Calculated properties

According to r²SCAN, TiNb4S4 (P-1) has a magnetic moment of 0.0 μB/atom.

At the DD-RSH-CAM with spin-orbit coupling level, Ba5 Mg2 O16 Si4 Sr1 (C2) shows a computed bandgap difference (lowest direct − fundamental, DD-RSH-CAM) of 0.00 eV.

According to r²SCAN, Mg2Ti3Pt23 (R-3m) has an average volume per atom of 15 Å3/atom.

At the PBEsol level, the Mg-Rh-Al compound MgRhAl (Imm2) shows a magnetic moment of 0.0 μB/atom.

At the r²SCAN level, the vanadium manganese silicide V3Mn5Si16 (P222) shows a magnetic moment of 0.0 μB/atom.

When In (I4/mmm) is measured, the mean surface energy is 0.63 J/m² (generally measured just below the melting point). According to r2SCAN+rVV10, the (111) fcc indium surface has a γ_surf of 0.5 J/m^2.

According to r2SCAN+rVV10, Cd31CmPTe23S8 (Cm) has an energy above the convex hull of competing phases of 34 meV per atom.

According to r²SCAN, the thorium nickel phosphide ThNi2P2 (Pnma) has a magnetic moment of 0.0 μB/atom.

According to r2SCAN+rVV10, the cesium zirconium nitride CsZr4N5 (P63/mmc) has a formation enthalpy of -1.7 eV per atom.

At the HSE06 level, Rb2 S4 Se1 Th1 Zn2 (Cmc21) shows a computed VBM–CBM gap of 2.6 eV.

At the r²SCAN level, TiMoAl6 (Cmmm) shows a density of 4.19 g/cc, an energy above the convex hull of competing phases of -10 meV per atom, a cohesive energy Ec of 4.39 eV per atom and a D(EF) of 0.22 per eV per atom.

At the r²SCAN level, the Sc-Hf-Co compound Sc3Hf4Co6 (P4/m) shows an average volume per atom of 16 Å3/atom.

At the r2SCAN+rVV10 level, Nb1 Rb3 S3 Te1 (Pmc21) shows a computed VBM–CBM gap of 1.4 eV.

At the r²SCAN level, Pr3Ni3Sb4 (I-43d) shows a formation enthalpy of -0.9 eV per atom.

At the HSE06 level, Ba1 Cu1 Rb1 Se4 Sn1 (I-4) shows a computed VBM–CBM gap of 1.6 eV.

At the r²SCAN level, the (101) As8 Ga32 N1 P23 surface (P-42m) shows a γ_surf of 0.8 J/m^2.